Calculated properties

## RbO8 [C2/m], (100) surface, 14.0 Å film
GGA-PBEsol results
surface energy σ: 0.02 J m-2

## BaBiO3 [R3], P substituting for Bi (site 2 of 2), 1 in 8
GGA-PBEsol results
substitution energy: -3.13 eV